We ran r2SCAN+rVV10 on a full inhibitor layer of pyridine (bound by pyridine → C5H4N* + ½ H2) on TiN (100), bare (1.78 nm² cell, 4.5 molecules per nm²) (remark: its electronic state is in doubt) and found that its ⟨d(C–Ti)⟩ for bonds to the surface is 2.22 angstrom, its ⟨d(N–Ti)⟩ for bonds to the surface is 2.19 angstrom, its mean Q_Bader of a molecule's largest adsorbed fragment is -0.62 e and its inhibitor-induced change in the dipole moment of the cell, relative to the uninhibited surface, positive if its positive end points away from the surface is 0.25 e Å.